Simulation summary

With r²SCAN, we obtain for an H atom (neighbours Zn at 1.62 Å (which has 3 O), Zn at 1.69 Å (3 O); nearest O at 2.75 and 2.84 Å) at an O vacancy holding one H (charge 0; as H on metal; the missing O was bonded to 1 In and 2 Zn; nearest metals Zn at 1.3 Å, Zn at 2.1 Å, In at 2.1 Å, Ga at 3.1 Å and Zn at 3.7 Å) in amorphous InGaZnO4 of low density (5.53 g/cm³) (remark: a learned potential made the glass; it may ionize in a larger cell; this form is never the stable one in HSE06) a spin-up minus spin-down s-electron count in the atomic PAW sphere of 0.025 electrons.